Computed values

We ran r²SCAN+rVV10 on a single Ru adatom on Cu(100) with Ga in a quarter of its top layer (remark: the added element's arrangement is assumed) and found that its nearest-neighbour distance to Cu at the saddle point for the most facile hop is 2.34 Å, its adatom height at the transition state of the easiest hop, relative to the clean surface's outermost atom is 1.61 Å, its Bader charge at the saddle point for the most favorable hop is 0.04 e and its absolute Hirshfeld spin moment of the adatom at the saddle point of the easiest hop is 2.34 μB.